Computed values

According to r²SCAN, the C_i–F_i pair in Si (charge -1, Cs symmetry, atom: the defect's F, with 1 Si as neighbours) (remark: further local modes may be missing) has an on-site force constant along the stiffest axis (all other atoms fixed) of 23.1 eV/Å², an on-site force constant along the intermediate principal axis (all other atoms fixed) of 5.28 eV/Å² and an on-site force constant along the softest direction (all other atoms fixed) of 3.96 eV/Å². According to r²SCAN, C on Si's site next to a vacancy of N in beta-Si3N4 (P63/m) (charge -2, C1 symmetry, atom: the defect's C, with 2 N and 1 Si as neighbours) (remark: further local modes may be missing) has an on-site force constant along the stiffest axis (all other atoms fixed) of 33.5 eV/Å², an on-site force constant along the intermediate principal axis (all other atoms fixed) of 27.8 eV/Å² and an on-site force constant along the softest direction (all other atoms fixed) of 9.43 eV/Å². According to r²SCAN, the Ti_Si–H_i pair in 4H-SiC (P63mc) (4H polytype, charge +1, Cs symmetry, atom: the defect's H, with 1 C and 1 Ti as neighbours) has an on-site force constant along the stiffest axis (all other atoms fixed) of 37.1 eV/Å², an on-site force constant along the intermediate principal axis (all other atoms fixed) of 1.36 eV/Å², an on-site force constant along the softest direction (all other atoms fixed) of 1.00 eV/Å² and a harmonic zero-point energy difference (H minus D) of 75 meV. At the r²SCAN level, the F_O–N_i pair in monoclinic HfO2 (charge 0, at a 3-fold site of O, C1 symmetry, atom: the defect's F, with 3 Hf and 6 O as neighbours) shows an on-site force constant along the stiffest axis (all other atoms fixed) of 15.9 eV/Å², an on-site force constant along the intermediate principal axis (all other atoms fixed) of 11.1 eV/Å² and an on-site force constant along the softest direction (all other atoms fixed) of 5.55 eV/Å². According to r²SCAN, Hf on Si's site next to interstitial H in α-quartz SiO2 (P3221) (charge -1, C1 symmetry, atom: the defect's H, with 1 Si, 1 Hf and 1 O as neighbours) has an on-site force constant along the stiffest axis (all other atoms fixed) of 9.96 eV/Å², an on-site force constant along the intermediate principal axis (all other atoms fixed) of 6.65 eV/Å², an on-site force constant along the softest direction (all other atoms fixed) of 3.56 eV/Å² and a harmonic zero-point energy difference (H minus D) of 71 meV. At the r²SCAN level, the Si_Ga–O_i pair in ZnGaInO4 (P2/m) (Ga and Zn ordered in rows, charge +1, C1 but nearly Cs symmetry, atom: the defect's Si, with 5 O as neighbours) shows an on-site force constant along the stiffest axis (all other atoms fixed) of 37.1 eV/Å², an on-site force constant along the intermediate principal axis (all other atoms fixed) of 36.7 eV/Å² and an on-site force constant along the softest direction (all other atoms fixed) of 27.1 eV/Å². At the r²SCAN level, C on O's site next to Ga on Al's site in alpha-Al2O3 (R-3c) (charge -2, C1 symmetry, atom: the defect's C, with 1 Ga and 4 Al as neighbours) (remark: the structure may be metastable in r2SCAN) shows an on-site force constant along the stiffest axis (all other atoms fixed) of 39.5 eV/Å², an on-site force constant along the intermediate principal axis (all other atoms fixed) of 31.0 eV/Å² and an on-site force constant along the softest direction (all other atoms fixed) of 23.5 eV/Å². According to r²SCAN, the C_O–C_O pair in ordered Hf0.5Zr0.5O2 (Pc) (polar orthorhombic phase, Hf and Zr in alternate (001) planes, charge -2, at a 4-fold site of O and a 3-fold site of O, C1 symmetry, atom: one of the defect's two C, with 1 C, 2 Hf, 2 Zr and 1 O as neighbours) has an on-site force constant along the stiffest axis (all other atoms fixed) of 27.6 eV/Å², an on-site force constant along the intermediate principal axis (all other atoms fixed) of 25.2 eV/Å² and an on-site force constant along the softest direction (all other atoms fixed) of 13.5 eV/Å².